{"formula": "La2IrIn8 intermetallic", "sg": "#123", "xc": "DFT-r2SCAN", "vibrational free energy at 50 K [meV atom⁻¹]": 18, "vibrational free energy at 100 K [meV atom⁻¹]": 10, "vibrational free energy at 200 K [meV atom⁻¹]": -19, "vibrational free energy at 298 K [meV atom⁻¹]": -60, "vibrational free energy at 600 K [meV atom⁻¹]": -231, "vibrational free energy at 1000 K [meV atom⁻¹]": -517}
{"formula": "strontium calcium silicide (SrCa3Si2)", "sg": "#26", "xc": "DFT-r2SCAN", "vibrational free energy at 50 K [meV atom⁻¹]": 29, "vibrational free energy at 100 K [meV atom⁻¹]": 26, "vibrational free energy at 200 K [meV atom⁻¹]": 6, "vibrational free energy at 298 K [meV atom⁻¹]": -24, "vibrational free energy at 600 K [meV atom⁻¹]": -161, "vibrational free energy at 1000 K [meV atom⁻¹]": -401}
{"formula": "K(HF)(H2PO4)", "sg": "#14", "xc": "DFT-r2SCAN", "vibrational free energy at 50 K [meV atom⁻¹]": 140, "vibrational free energy at 100 K [meV atom⁻¹]": 138, "vibrational free energy at 200 K [meV atom⁻¹]": 128, "vibrational free energy at 298 K [meV atom⁻¹]": 113, "vibrational free energy at 600 K [meV atom⁻¹]": 40, "vibrational free energy at 1000 K [meV atom⁻¹]": -102}
{"formula": "V2CAs", "sg": "P63/mmc", "xc": "DFT-r2SCAN", "vibrational free energy at 50 K [meV atom⁻¹]": 60, "vibrational free energy at 100 K [meV atom⁻¹]": 59, "vibrational free energy at 200 K [meV atom⁻¹]": 51, "vibrational free energy at 298 K [meV atom⁻¹]": 34, "vibrational free energy at 600 K [meV atom⁻¹]": -55, "vibrational free energy at 1000 K [meV atom⁻¹]": -228}
{"formula": "AgCuPO4", "sg": "P21/c", "xc": "DFT-r2SCAN", "vibrational free energy at 50 K [meV atom⁻¹]": 75, "vibrational free energy at 100 K [meV atom⁻¹]": 73, "vibrational free energy at 200 K [meV atom⁻¹]": 60, "vibrational free energy at 298 K [meV atom⁻¹]": 41, "vibrational free energy at 600 K [meV atom⁻¹]": -53, "vibrational free energy at 1000 K [meV atom⁻¹]": -231}
{"formula": "barium hafnium ruthenium oxide (Ba4HfRu3O12)", "sg": "#166", "xc": "DFT-r2SCAN", "vibrational free energy at 50 K [meV atom⁻¹]": 56, "vibrational free energy at 100 K [meV atom⁻¹]": 53, "vibrational free energy at 200 K [meV atom⁻¹]": 41, "vibrational free energy at 298 K [meV atom⁻¹]": 20, "vibrational free energy at 600 K [meV atom⁻¹]": -82, "vibrational free energy at 1000 K [meV atom⁻¹]": -273}
{"formula": "Gd3ONSe2", "sg": "#12", "xc": "DFT-r2SCAN", "vibrational free energy at 50 K [meV atom⁻¹]": 39, "vibrational free energy at 100 K [meV atom⁻¹]": 35, "vibrational free energy at 200 K [meV atom⁻¹]": 17, "vibrational free energy at 298 K [meV atom⁻¹]": -10, "vibrational free energy at 600 K [meV atom⁻¹]": -137, "vibrational free energy at 1000 K [meV atom⁻¹]": -363}
{"formula": "Sc7BCl12", "sg": "#146", "xc": "DFT-r2SCAN", "vibrational free energy at 50 K [meV atom⁻¹]": 38, "vibrational free energy at 100 K [meV atom⁻¹]": 36, "vibrational free energy at 200 K [meV atom⁻¹]": 20, "vibrational free energy at 298 K [meV atom⁻¹]": -5, "vibrational free energy at 600 K [meV atom⁻¹]": -124, "vibrational free energy at 1000 K [meV atom⁻¹]": -341}
{"formula": "KAl2Br7", "sg": "P21/c", "xc": "r²SCAN+rVV10", "vibrational free energy at 50 K [meV atom⁻¹]": 25, "vibrational free energy at 100 K [meV atom⁻¹]": 16, "vibrational free energy at 200 K [meV atom⁻¹]": -14, "vibrational free energy at 298 K [meV atom⁻¹]": -55, "vibrational free energy at 600 K [meV atom⁻¹]": -223, "vibrational free energy at 1000 K [meV atom⁻¹]": -505}
{"formula": "Ag2Te2S", "sg": "#12", "xc": "r²SCAN+rVV10", "vibrational free energy at 50 K [meV atom⁻¹]": 18, "vibrational free energy at 100 K [meV atom⁻¹]": 9, "vibrational free energy at 200 K [meV atom⁻¹]": -24, "vibrational free energy at 298 K [meV atom⁻¹]": -68, "vibrational free energy at 600 K [meV atom⁻¹]": -247, "vibrational free energy at 1000 K [meV atom⁻¹]": -545}
{"formula": "Zn(OH)2", "sg": "#19", "xc": "DFT-r2SCAN", "vibrational free energy at 50 K [meV atom⁻¹]": 165, "vibrational free energy at 100 K [meV atom⁻¹]": 163, "vibrational free energy at 200 K [meV atom⁻¹]": 156, "vibrational free energy at 298 K [meV atom⁻¹]": 143, "vibrational free energy at 600 K [meV atom⁻¹]": 78, "vibrational free energy at 1000 K [meV atom⁻¹]": -53}
{"formula": "alpha′-Ag3In", "xc": "DFT-r2SCAN", "vibrational free energy at 50 K [meV atom⁻¹]": 16, "vibrational free energy at 100 K [meV atom⁻¹]": 9, "vibrational free energy at 200 K [meV atom⁻¹]": -22, "vibrational free energy at 298 K [meV atom⁻¹]": -64, "vibrational free energy at 600 K [meV atom⁻¹]": -239, "vibrational free energy at 1000 K [meV atom⁻¹]": -531}
{"formula": "potassium copper gallium fluoride (KCuGaF6)", "sg": "#14", "xc": "DFT-r2SCAN", "vibrational free energy at 50 K [meV atom⁻¹]": 49, "vibrational free energy at 100 K [meV atom⁻¹]": 46, "vibrational free energy at 200 K [meV atom⁻¹]": 32, "vibrational free energy at 298 K [meV atom⁻¹]": 9, "vibrational free energy at 600 K [meV atom⁻¹]": -101, "vibrational free energy at 1000 K [meV atom⁻¹]": -304}
{"formula": "K3OCl", "sg": "#62", "xc": "r²SCAN+rVV10", "vibrational free energy at 50 K [meV atom⁻¹]": 25, "vibrational free energy at 100 K [meV atom⁻¹]": 19, "vibrational free energy at 200 K [meV atom⁻¹]": -6, "vibrational free energy at 298 K [meV atom⁻¹]": -42, "vibrational free energy at 600 K [meV atom⁻¹]": -196, "vibrational free energy at 1000 K [meV atom⁻¹]": -459}
{"formula": "Cd5Te4Se", "sg": "#156", "xc": "r²SCAN+rVV10", "vibrational free energy at 50 K [meV atom⁻¹]": 17, "vibrational free energy at 100 K [meV atom⁻¹]": 8, "vibrational free energy at 200 K [meV atom⁻¹]": -24, "vibrational free energy at 298 K [meV atom⁻¹]": -67, "vibrational free energy at 600 K [meV atom⁻¹]": -245, "vibrational free energy at 1000 K [meV atom⁻¹]": -541}
{"formula": "zinc manganese aluminum selenide (ZnMnAl4Se8)", "sg": "#81", "xc": "r²SCAN+rVV10", "vibrational free energy at 50 K [meV atom⁻¹]": 36, "vibrational free energy at 100 K [meV atom⁻¹]": 32, "vibrational free energy at 200 K [meV atom⁻¹]": 14, "vibrational free energy at 298 K [meV atom⁻¹]": -15, "vibrational free energy at 600 K [meV atom⁻¹]": -145, "vibrational free energy at 1000 K [meV atom⁻¹]": -375}
{"formula": "Sr2Sb2O5", "sg": "#62", "xc": "DFT-r2SCAN", "vibrational free energy at 50 K [meV atom⁻¹]": 51, "vibrational free energy at 100 K [meV atom⁻¹]": 49, "vibrational free energy at 200 K [meV atom⁻¹]": 34, "vibrational free energy at 298 K [meV atom⁻¹]": 11, "vibrational free energy at 600 K [meV atom⁻¹]": -99, "vibrational free energy at 1000 K [meV atom⁻¹]": -302}
{"formula": "Bi2Ge3Te6", "sg": "R3m", "xc": "r²SCAN+rVV10", "vibrational free energy at 50 K [meV atom⁻¹]": 16, "vibrational free energy at 100 K [meV atom⁻¹]": 8, "vibrational free energy at 200 K [meV atom⁻¹]": -24, "vibrational free energy at 298 K [meV atom⁻¹]": -67, "vibrational free energy at 600 K [meV atom⁻¹]": -245, "vibrational free energy at 1000 K [meV atom⁻¹]": -541}
{"formula": "NiGa2S4", "sg": "P-3m1", "xc": "r²SCAN+rVV10", "vibrational free energy at 50 K [meV atom⁻¹]": 43, "vibrational free energy at 100 K [meV atom⁻¹]": 41, "vibrational free energy at 200 K [meV atom⁻¹]": 27, "vibrational free energy at 298 K [meV atom⁻¹]": 4, "vibrational free energy at 600 K [meV atom⁻¹]": -108, "vibrational free energy at 1000 K [meV atom⁻¹]": -315}
{"formula": "zinc chromium iridium oxide (ZnCrIrO6)", "sg": "#102", "xc": "DFT-r2SCAN", "vibrational free energy at 50 K [meV atom⁻¹]": 70, "vibrational free energy at 100 K [meV atom⁻¹]": 69, "vibrational free energy at 200 K [meV atom⁻¹]": 61, "vibrational free energy at 298 K [meV atom⁻¹]": 47, "vibrational free energy at 600 K [meV atom⁻¹]": -32, "vibrational free energy at 1000 K [meV atom⁻¹]": -192}
{"formula": "copper indium fluoride (Cu2InF6)", "sg": "#58", "xc": "DFT-r2SCAN", "vibrational free energy at 50 K [meV atom⁻¹]": 42, "vibrational free energy at 100 K [meV atom⁻¹]": 39, "vibrational free energy at 200 K [meV atom⁻¹]": 23, "vibrational free energy at 298 K [meV atom⁻¹]": -2, "vibrational free energy at 600 K [meV atom⁻¹]": -121, "vibrational free energy at 1000 K [meV atom⁻¹]": -336}
{"formula": "MgZrTeO6", "sg": "#163", "xc": "DFT-r2SCAN", "vibrational free energy at 50 K [meV atom⁻¹]": 72, "vibrational free energy at 100 K [meV atom⁻¹]": 70, "vibrational free energy at 200 K [meV atom⁻¹]": 63, "vibrational free energy at 298 K [meV atom⁻¹]": 48, "vibrational free energy at 600 K [meV atom⁻¹]": -32, "vibrational free energy at 1000 K [meV atom⁻¹]": -192}
{"formula": "magnesium manganese fluoride (MgMnF5)", "sg": "#2", "xc": "r²SCAN+U", "vibrational free energy at 50 K [meV atom⁻¹]": 56, "vibrational free energy at 100 K [meV atom⁻¹]": 54, "vibrational free energy at 200 K [meV atom⁻¹]": 44, "vibrational free energy at 298 K [meV atom⁻¹]": 24, "vibrational free energy at 600 K [meV atom⁻¹]": -72, "vibrational free energy at 1000 K [meV atom⁻¹]": -257}
{"formula": "manganese indium carbide (Mn3InC)", "sg": "#221", "xc": "DFT-r2SCAN", "vibrational free energy at 50 K [meV atom⁻¹]": 46, "vibrational free energy at 100 K [meV atom⁻¹]": 44, "vibrational free energy at 200 K [meV atom⁻¹]": 29, "vibrational free energy at 298 K [meV atom⁻¹]": 6, "vibrational free energy at 600 K [meV atom⁻¹]": -107, "vibrational free energy at 1000 K [meV atom⁻¹]": -314}
{"formula": "Nd3AgSiS7", "sg": "P63", "xc": "DFT-r2SCAN", "vibrational free energy at 50 K [meV atom⁻¹]": 39, "vibrational free energy at 100 K [meV atom⁻¹]": 35, "vibrational free energy at 200 K [meV atom⁻¹]": 18, "vibrational free energy at 298 K [meV atom⁻¹]": -8, "vibrational free energy at 600 K [meV atom⁻¹]": -132, "vibrational free energy at 1000 K [meV atom⁻¹]": -354}
{"formula": "ytterbium iodide (YbI2)", "sg": "#164", "xc": "r²SCAN+rVV10", "vibrational free energy at 50 K [meV atom⁻¹]": 12, "vibrational free energy at 100 K [meV atom⁻¹]": 2, "vibrational free energy at 200 K [meV atom⁻¹]": -34, "vibrational free energy at 298 K [meV atom⁻¹]": -82, "vibrational free energy at 600 K [meV atom⁻¹]": -274, "vibrational free energy at 1000 K [meV atom⁻¹]": -590}
{"formula": "copper nickel manganese oxide (Cu2NiMn3O8)", "sg": "#166", "xc": "r²SCAN+U", "vibrational free energy at 50 K [meV atom⁻¹]": 66, "vibrational free energy at 100 K [meV atom⁻¹]": 64, "vibrational free energy at 200 K [meV atom⁻¹]": 57, "vibrational free energy at 298 K [meV atom⁻¹]": 42, "vibrational free energy at 600 K [meV atom⁻¹]": -40, "vibrational free energy at 1000 K [meV atom⁻¹]": -205}
{"formula": "iron rhodium fluoride (FeRhF6)", "sg": "#148", "xc": "r²SCAN+U", "vibrational free energy at 50 K [meV atom⁻¹]": 58, "vibrational free energy at 100 K [meV atom⁻¹]": 56, "vibrational free energy at 200 K [meV atom⁻¹]": 47, "vibrational free energy at 298 K [meV atom⁻¹]": 29, "vibrational free energy at 600 K [meV atom⁻¹]": -64, "vibrational free energy at 1000 K [meV atom⁻¹]": -244}
{"formula": "Hf(SeO3)2", "sg": "#14", "xc": "DFT-r2SCAN", "vibrational free energy at 50 K [meV atom⁻¹]": 67, "vibrational free energy at 100 K [meV atom⁻¹]": 64, "vibrational free energy at 200 K [meV atom⁻¹]": 51, "vibrational free energy at 298 K [meV atom⁻¹]": 31, "vibrational free energy at 600 K [meV atom⁻¹]": -68, "vibrational free energy at 1000 K [meV atom⁻¹]": -253}
{"formula": "C8H9F8N4NiSb", "sg": "#129", "xc": "r²SCAN+rVV10", "vibrational free energy at 50 K [meV atom⁻¹]": 165, "vibrational free energy at 100 K [meV atom⁻¹]": 163, "vibrational free energy at 200 K [meV atom⁻¹]": 155, "vibrational free energy at 298 K [meV atom⁻¹]": 143, "vibrational free energy at 600 K [meV atom⁻¹]": 81, "vibrational free energy at 1000 K [meV atom⁻¹]": -43}
{"formula": "cesium lutetium fluoride (Cs2LuF5)", "sg": "#12", "xc": "DFT-r2SCAN", "vibrational free energy at 50 K [meV atom⁻¹]": 32, "vibrational free energy at 100 K [meV atom⁻¹]": 26, "vibrational free energy at 200 K [meV atom⁻¹]": 3, "vibrational free energy at 298 K [meV atom⁻¹]": -31, "vibrational free energy at 600 K [meV atom⁻¹]": -177, "vibrational free energy at 1000 K [meV atom⁻¹]": -428}
{"formula": "ruthenium niobium oxide (RuNbO4)", "sg": "#109", "xc": "DFT-r2SCAN", "vibrational free energy at 50 K [meV atom⁻¹]": 71, "vibrational free energy at 100 K [meV atom⁻¹]": 70, "vibrational free energy at 200 K [meV atom⁻¹]": 63, "vibrational free energy at 298 K [meV atom⁻¹]": 49, "vibrational free energy at 600 K [meV atom⁻¹]": -30, "vibrational free energy at 1000 K [meV atom⁻¹]": -189}